formula & symmetry & case & functional & remark & result \\
\hline
ZnO & - & Te substituting for O, M$_{tot}$ = 0 μ_B at q = +6, M$_{tot}$ = 1 μ_B at q = +5 & DD-r2SCAN & the same atoms are lower as another defect; it has rearranged away from the named sites; one charge is never the lowest (negative U); an unsure charge correction; one vibration describes it poorly; from an extrapolated curve; such values missed their lab check & dimensionless Huang–Rhys coupling constant S for the defect relaxing in charge state +5 from its charge +6 geometry 120 \\
alpha-Al$_{2}$O$_{3}$ & - & complex of an O monovacancy and C substituting for Al, M$_{tot}$ = 1 μ_B at q = 0, M$_{tot}$ = 2 μ_B at q = -1 & DFT-HSE06 & it has rearranged away from the named sites; one charge is never the lowest (negative U); the same atoms are lower as another defect; one vibration describes it poorly; such values missed their lab check & dimensionless Huang–Rhys coupling constant S for the defect relaxing in charge state 0 from its charge -1 geometry 21; effective mode energy in charge state 0, one-dimensional 0/-1 configuration coordinate 93 meV; dimensionless Huang–Rhys coupling constant S for the defect relaxing in charge state -1 from its charge 0 geometry 63; effective mode energy in charge state -1, one-dimensional 0/-1 configuration coordinate 57 meV \\
β-Si3N4 & P63/m & Al on Si's site next to O on N's site, on the N site with 3 Si neighbours at a mean 1.73 Å, net spin 0 μB at charge 0 and 1 μB at charge -1 & HISS & one charge is never the lowest (negative U); one vibration describes it poorly; such values missed their lab check & dimensionless Huang–Rhys coupling constant S for the defect relaxing in charge state 0 from its charge -1 geometry 51; effective mode energy in charge state 0, one-dimensional 0/-1 configuration coordinate 69 meV; effective mode energy in charge state -1, one-dimensional 0/-1 configuration coordinate 39 meV; luminescence band width at 0 K for capture of a hole by the defect with charge -1 0.60 eV \\
wurtzite GaN & P63mc & Li on Ga's site next to interstitial F, net spin 0 μB at charge -1 and 1 μB at charge -2 & DD-r2SCAN & a lower electronic state was found; one vibration describes it poorly; from an extrapolated curve; such values missed their lab check & dimensionless Huang–Rhys coupling constant S for the defect relaxing in charge state -2 from its charge -1 geometry 110 \\
α-quartz SiO2 & P3221 & Ag on Si's site, net spin 1 μB at charge -2 and 0 μB at charge -3, in a metastable form at charge -3 & DFT-r2SCAN & an unsure charge correction; one vibration describes it poorly; such values missed their lab check & dimensionless Huang–Rhys coupling constant S for the defect relaxing in charge state -2 from its charge -3 geometry 68; effective mode energy in charge state -2, one-dimensional -2/-3 configuration coordinate 20 meV; dimensionless Huang–Rhys coupling constant S for the defect relaxing in charge state -3 from its charge -2 geometry 36; effective mode energy in charge state -3, one-dimensional -2/-3 configuration coordinate 28 meV; luminescence band width at 0 K for capture of a hole by the defect with charge -3 0.51 eV \\
cubic Y2O3 & Ia-3 & Ge on Y's site, on the Y site with 6 O neighbours at a mean 2.28 Å, net spin 1 μB at charge 0 and 0 μB at charge -1 & HISS & one charge is never the lowest (negative U); one vibration describes it poorly; such values missed their lab check & dimensionless Huang–Rhys coupling constant S for the defect relaxing in charge state 0 from its charge -1 geometry 29; effective mode energy in charge state 0, one-dimensional 0/-1 configuration coordinate 51 meV; dimensionless Huang–Rhys coupling constant S for the defect relaxing in charge state -1 from its charge 0 geometry 64; effective mode energy in charge state -1, one-dimensional 0/-1 configuration coordinate 25 meV; PL FWHM (0 K, electron capture, initial charge 0) 0.48 eV \\
4H-SiC & P63mc & vanadium (V, which isn't a vacancy) on Si's site next to interstitial H, on the hexagonal site of Si, net spin 2 μB at charge 0 and 1 μB at charge -1, in a metastable form at charge 0 & DFT-HSE06 & a lower electronic state was found; one vibration describes it poorly; such values missed their lab check & dimensionless Huang–Rhys coupling constant S for the defect relaxing in charge state 0 from its charge -1 geometry 19; effective mode energy in charge state 0, one-dimensional 0/-1 configuration coordinate 86 meV; dimensionless Huang–Rhys coupling constant S for the defect relaxing in charge state -1 from its charge 0 geometry 16; effective mode energy in charge state -1, one-dimensional 0/-1 configuration coordinate 91 meV \\
ZnSe & - & Se on the Zn site, M$_{tot}$ = 0 μ_B at q = 0, M$_{tot}$ = 1 μ_B at q = -1 & DFT-r2SCAN & a lower electronic state was found; one vibration describes it poorly; from an extrapolated curve; such values missed their lab check & dimensionless Huang–Rhys coupling constant S for the defect relaxing in charge state -1 from its charge 0 geometry 95 \\
monoclinic ZrO$_{2}$ & - & N in an interstitial position, M$_{tot}$ = 0 μ_B at q = -1, M$_{tot}$ = 1 μ_B at q = -2 & DFT-r2SCAN & a lower electronic state was found; one charge is never the lowest (negative U); one vibration describes it poorly; such values missed their lab check & dimensionless Huang–Rhys coupling constant S for the defect relaxing in charge state -1 from its charge -2 geometry 68; effective mode energy in charge state -1, one-dimensional -1/-2 configuration coordinate 41 meV; effective mode energy in charge state -2, one-dimensional -1/-2 configuration coordinate 31 meV \\
ZnGaInO$_{4}$ & #10 & complex of interstitial O and interstitial O, cation-ordered cell, M = 0 μB at charge 0, M = 1 μB at charge -1, metastable structure in charge state 0 & DFT-HSE06 & a lower electronic state was found; it has rearranged away from the named sites; one charge is never the lowest (negative U); the pair isn't bound at some charges; one vibration describes it poorly; from an extrapolated curve; such values missed their lab check & dimensionless Huang–Rhys coupling constant S for the defect relaxing in charge state -1 from its charge 0 geometry 120 \\